r²SCAN+rVV10 shifted to the HSE06 gap predicts that C15H10BrFO in P-1 has a theoretical absorption onset relative to the band gap of 0.18 eV.

HSE06+SOC predicts that AuI in P42/ncm has an intrinsic Seebeck coefficient along the a axis at 900 K of 285 μV K⁻¹ and an undoped c-axis Seebeck coefficient at 900 K of -578 μV K⁻¹.

r²SCAN+SOC predicts that MnPd12Pt3 in P4/mmm has a local orbital moment on Mn for spin quantisation along the c axis of 0.012 μ_B and a μ_orb of Mn (spins ∥ a) of 0.014 μ_B.

r²SCAN+rVV10 shifted to the HSE06 gap gives K4V2S7 in C2/m a linear absorption coefficient (direct transitions, 589 nm) of 10 per μm.

r2SCAN predicts that La2Au6Sn in P-3m1 has an absolute value of the nuclear quadrupole coupling constant of gold of 119 MHz and a maximum gold nuclear quadrupole resonance (NQR) frequency of 61.2 MHz.

HSE06 with a spin-orbit shift gives the 2D heterostructure MoSi2N4/PbI2 a theoretical bandgap of PbI2 of 2.450 eV and a theoretical bandgap of MoSi2N4 of 2.396 eV.

r2SCAN gives CsAuGa2 in Cmcm an absolute value of the nuclear quadrupole coupling constant of gold of 315 MHz and a maximum gold nuclear quadrupole resonance (NQR) frequency of 158 MHz.

r2SCAN gives MnCo in P4/nmm a magnetic moment of 0.00 μ_B/atom.